Calculated properties

VPtSi (F-43m), (110) surface, 10.2 Å film by PBEsol (remark: doubtful) -> vacuum work function 4.7 eV
(100) Ge1 Ni1 Pt1 Si1 surface (Pmn21, No. 31), 10.7 Å thick film by r2SCAN -> vacuum work function 4.8 eV
(110) ordered Ta0.25Nb0.75 surface (Fm-3m, No. 225), 4.6 Å thick film by PBE -> vacuum work function 4.6 eV
(010) C54 TiSi2 surface, 6.1 Å thick film by PBE -> vacuum work function 4.9 eV [measured: TiSi2 (Fddd): work function = 4 eV (approximate mid-value of reported values)]
(100) Mo1 Pt1 surface (Pmma, No. 51), 11.3 Å thick film by PBE -> vacuum work function 5.1 eV
(001) ordered Sn0.5Ge0.5 surface (Pmma, No. 51), 12.3 Å film with H-terminated surfaces by PBEsol -> vacuum work function 4.5 eV
(100) Ge2 Ru2 Th1 surface (I4/mmm, No. 139), 4.2 Å thick film by PBEsol -> vacuum work function 4.4 eV
(010) Au1 Cu1 Sn8 surface (C222, No. 21), 12.2 Å thick film by r2SCAN -> vacuum work function 4.1 eV
Mo2N (R-3m), (10-11) surface, 7.3 Å film by PBE -> vacuum work function 3.9 eV [measured: Mo2N (phase not stated): work function = 5.33 eV]
Si2CGe (R3m), (11-20) surface, 6.8 Å film by PBEsol -> vacuum work function 4.6 eV
Ge1 Se1, neutral missing Ge atom in a sheet, 36 atoms per supercell by PBEsol -> vacuum work function 4.7 eV
PdNiGe2, (100) film, about 9 Å thick (on the ordered crystal's own axes), with Ir for the outermost Ni by PBEsol -> vacuum work function 4.8 eV
(001) B20 PtAl surface (P213, No. 198), 4.9 Å thick film by PBE -> vacuum work function 4.7 eV
Hf1 Te2, neutral Te on the Hf site in a sheet, 36 atoms per supercell by PBEsol -> vacuum work function 4.7 eV
(010) Ge2 Mo1 Si2 W1 surface (Cmmm, No. 65), 8.1 Å thick film by PBE -> vacuum work function 4.4 eV
(110) Co1 Ge1 Ni1 Si1 surface (Pmc21, No. 26), 8.4 Å thick film by PBEsol -> vacuum work function 4.6 eV
(311) Al2 Pd1 surface (Fm-3m, No. 225), 5.3 Å thick film by LDA -> vacuum work function 4.6 eV
(10-10) anti-CdI2-type Ti2O surface (P-3m1, No. 164), 5.2 Å thick film by LDA -> vacuum work function 3.4 eV
Ni3In2Sb2 (C2/m), (001) surface, 5.0 Å film by PBEsol -> vacuum work function 4.3 eV
Cu, (111) surface slab, thickness: approx. 8 Å by LDA -> vacuum work function 5.1 eV
Mo1 Se1 Te3 Ti1, 2D sheet by HSE06 (remark: doubtful: this k-mesh is coarse for a metal) -> vacuum work function 4.9 eV
(010) Co1 Hf2 Ni3 Si4 surface (Cm, No. 8), 5.6 Å thick film by r2SCAN (remark: doubtful: the cell's symmetry or starting geometry may have kept it from a lower structure) -> vacuum work function 4.7 eV
(10-10) S1 Ti1 surface (P63/mmc, No. 194), 5.6 Å thick film by PBEsol -> vacuum work function 4.0 eV
Ge2 Sb1 Sc1 Se5 (P3m1, No. 156), 2D sheet, 2-layer by LDA (remark: doubtful) -> vacuum work function 4.3 eV